crystal, symmetry, theory, density of states N(E) averaged over approximately EF ± 0.2 eV [states/eV per atom]
TiAg2Al, Fm-3m, r²SCAN+SOC, 0.503